First-principles data

ReFe₃ [P6₃/mmc, no. 194] by DFT (PBEsol) => density of states within about 0.4 eV of the Fermi level 1.047 states/eV per atom